DFT results

crystal	case	theory	remark	defect level (+1/0) above E_V of germanium [eV]
H interstitial close to the Ge(001)/HfO₂ interface	0.4 Å into the Ge from interface 2, the lower (001) face of Ge against HfO2, bonded to 1 O at charge +1, bonded to 1 O at charge -1	r2SCAN	one site in one model; one charge is only metastable; its rebonding leaves an atom further out short of a bond; its depth differs with its charge; the same calculation in HSE06 missed its lab check	2.36